First-principles data

Compound & System & Method & Energy relative to the unstrained cell [meV/atom] & Mean in-plane stress, positive in tension [N/m] \\
\hline
WReO6 & 2D sheet, +0.5% biaxial strain in its plane & PET-OMAD-S (machine-learned potential) & 0.909 & 1.658 \\